PBEsol gives TiWPt6 [P-6m2] (remark: without LO-TO splitting) a highest phonon wavenumber at q = 0 (without LO–TO splitting) of 198 cm⁻¹. r2SCAN gives ordered Al0.5In0.5P0.75As0.25 [P3m1] (remark: without LO-TO splitting) a highest phonon wavenumber at q = 0 (without LO–TO splitting) of 436 cm⁻¹. r2SCAN gives WAl3 [Pm-3m] (on the lattice of TiAl3) (remark: without LO-TO splitting) a highest phonon wavenumber at q = 0 (without LO–TO splitting) of 340 cm⁻¹. PET-MAD-S 1.6 (machine-learned potential) gives Au2CdSnS3Te [Cm] (remark: without LO-TO splitting) a highest phonon wavenumber at q = 0 (without LO–TO splitting) of 340 cm⁻¹. HISS gives Ti2HfNi [P4/mmm] (remark: without LO-TO splitting) a highest phonon wavenumber at q = 0 (without LO–TO splitting) of 270 cm⁻¹. r2SCAN predicts that AgInSTe [I212121] (remark: without LO-TO splitting) has a highest phonon wavenumber at q = 0 (without LO–TO splitting) of 290 cm⁻¹. HSE06 predicts that Sr2Se3 [I41md] (under 2 GPa) (remark: without LO-TO splitting) has a highest phonon wavenumber at q = 0 (without LO–TO splitting) of 274 cm⁻¹. r2SCAN gives Li2MgBr4 [Cmmm] (under +2.25% shear between [100] and [001]) (remark: without LO-TO splitting) a highest phonon wavenumber at q = 0 (without LO–TO splitting) of 341 cm⁻¹.